{"formula": "zinc sulfide", "sg": "P63mc", "case": "B4 structure, fully relaxed (pure) shear in the (0001)[1-100] system", "xc": "GGA-PBEsol", "remark": "the same calculation in r2SCAN missed its lab check", "ideal shear strength (first peak of the true stress) [GPa]": 5.45}
{"formula": "rock salt AlN with Ga on 12.5% of the cation sites and La on 12.5% of the cation sites", "case": "stress-free, one quasi-random Al36Ga6La6N48 cell", "xc": "r²SCAN+rVV10", "mean Bader charge of Al [e]": 2.50, "mean Bader charge of La [e]": 1.85, "mean Bader charge of Ga [e]": 1.64, "mean Bader charge of N [e]": -2.31}
{"formula": "surface reaction CH3N(CH)CHCH_ads → CH3NCH_ads + C2H2_ads at the Co/Si-terminated (110) surface of CoSi2", "xc": "RPBE//rev-vdW-DF2", "activation barrier from the adsorbed reactant [eV]": 1.27}
{"formula": "clean InP(110)", "case": "O atom (bonded to C, and to In of the surface) of intact adsorbed HCOOH, at a coverage of 0.68/nm²", "xc": "PBEsol ΔSCF on r²SCAN+rVV10 geometries", "remark": "not checked against measurements; less sure, as electrons probably drifted into a level that the hole pulls down", "core-level O 1s binding-energy shift (relative to O bonded to C in gaseous HCOOH) [eV]": -1.32}
{"formula": "Ge(100)-(2×1), with one F on each dimer atom", "case": "etch step (*Ge)2(*GeF)GeF + F2(g) → (*Ge)(*GeF)GeF2 + *GeF (F2 breaking the Ge-Ge back bond), 1.28 nm² cell", "xc": "r²SCAN+rVV10", "remark": "its k-points omit Γ, so the gap may be too wide", "highest occupied level of the slab (before the step, relative to vacuum) [eV]": -7.30, "lowest unoccupied level of the slab (before the step, relative to vacuum) [eV]": -5.94, "highest occupied level of the slab (after the step, with any gaseous product gone, relative to vacuum) [eV]": -7.47, "lowest unoccupied level of the slab (after the step, with any gaseous product gone, relative to vacuum) [eV]": -6.07}
{"formula": "m-zirconia", "case": "niobium–gallium defect pair (Nb_Zr–Ga_Zr), lowest-energy structure taken separately for each charge", "xc": "HSE06 hybrid DFT", "remark": "the supercell may bias an open shell's anisotropy; its two charges lie on unlike sites or axes; not checked against measurements", "transition level above the valence band top at a hydrostatic volume change of -1.5% (0/-1) [eV]": 4.175, "transition level above the valence band top at a hydrostatic volume change of +1.5% (0/-1) [eV]": 4.101, "transition level above the valence band top at -2% biaxial strain in the (001) plane (0/-1) [eV]": 4.336, "transition level above the valence band top at +2% biaxial strain in the (001) plane (0/-1) [eV]": 4.000, "transition level above the valence band top at -1% strain under uniaxial stress along [100] (0/-1) [eV]": 4.178, "transition level above the valence band top at +1% strain under uniaxial stress along [100] (0/-1) [eV]": 4.079}
{"formula": "reaction CoCp2* → Co(Cp)* + (Cp)* on Co/Si-terminated CoSi(100) precovered with 5.1 CH3 per nm²", "case": "slab cell with a surface area of 1.56 nm²", "xc": "optB88-vdW//rev-vdW-DF2", "remark": "the same calculation in rev-vdW-DF2 missed its lab check on clean surfaces' barriers; a lower path may have been missed; DFT didn't follow the whole path", "activation barrier from the adsorbed reactant [eV]": 1.92, "energy of the transition state relative to the gas-phase reactant [eV]": 0.90}
{"formula": "diffusion of the pair of substitutional Mo and a vacancy on Si sites along the (110) twin boundary in MnP-type NiSi", "xc": "r2SCAN meta-GGA", "remark": "not checked against measurements", "segregation energy from the same defect in bulk NiSi (negative if bound) [eV]": -1.92}